Calculations on monoclinic PbIn2O4 in Cc, #9 with r2SCAN yield a theoretical energy band gap of 2.82 eV.

Calculations on rhombohedral MgSO in R3m, #160 (biaxially strained by +1.6% in the (0001) plane) with HSE06 yield a theoretical energy band gap of 0.76 eV.

As measured, unstrained InSn (phase not stated) has a band gap of 0 eV (a metal, no gap). With PBEsol, we obtain for hexagonal InSn in P63/mmc, #194 (biaxially strained by +1% in the (11-20) plane) a theoretical energy band gap of 0.00 eV.

Calculations on trigonal Ca3SnI8 in P3m1, #156 (biaxially strained by -1% in the (0001) plane) with HSE06@PBE yield a theoretical energy band gap of 2.74 eV.

When LaAlO3 (perovskite, R-3c) is measured, the band gap is 5.6 eV. Calculations on LaAlO3 in P63/mmc with PBEsol yield a theoretical energy band gap of 3.37 eV.

Experiment gives RbI (rocksalt, Fm-3m) a band gap of 6.1 eV. Calculations on CsCl-type RbI in Pm-3m with PBEsol yield a theoretical energy band gap of 3.41 eV.

Calculations on cubic Ca6BiSiN2 in Fm-3m, #225 with r2SCAN yield a theoretical energy band gap of 0.00 eV.

Calculations on PbGe3Si2N8 in Pm with PBE yield a theoretical energy band gap of 1.18 eV.